Calculated properties

| compound | space group | theory | B/G ratio | v_l [km s⁻¹] | shear wave velocity [km s⁻¹] | average sound speed v_avg [km s⁻¹] | θ_D [K] | theoretical minimum κ_L [W m⁻¹ K⁻¹] |
|---|---|---|---|---|---|---|---|---|
| Y6UO12 | R-3 | r²SCAN | 2.33 | 6.21 | 3.25 | 3.63 | 448 | 1.2 |